Q: What does r²SCAN+rVV10 give for N_S in free-standing monolayer 2H-MoS<sub>2</sub> under 4% biaxial tensile strain (remark: such values missed their lab check)?
A: The donor level (+/0) above E<sub>v</sub> is -0.16 eV, the donor level (+/0) below E<sub>c</sub> is 1.04 eV, the defect level ε(+1/0) with respect to the vacuum level is -6.06 eV, the acceptor level (0/-) above E<sub>v</sub> is 0.67 eV, the acceptor level (0/-) below E<sub>c</sub> is 0.21 eV and the defect level ε(0/-1) with respect to the vacuum level is -5.23 eV.